| compound | system | functional | remark | Arrhenius activation energy of molecular desorption (250 °C) [eV] | log10 of the rate constant of molecular desorption in s⁻¹ (150 °C) | log10 of the rate constant of molecular desorption in s⁻¹ (250 °C) | log10 of the rate constant of molecular desorption in s⁻¹ (350 °C) | log10 of the rate constant of molecular desorption in s⁻¹ (450 °C) |
|---|---|---|---|---|---|---|---|---|
| methylated a-SiO2 (SiOCH model) with 2.8 Si-CH3 and 1.4 OH per nm² | benzenethiol adsorbed, lateral cell area: 1.45 nm² | transition-state theory on optB88-vdW//r2SCAN+rVV10 | not checked against measurements; one patch of a glass that a learned potential made; the slab may have a lower form | 0.91 | 6.1 | 8.2 | 9.6 | 10.6 |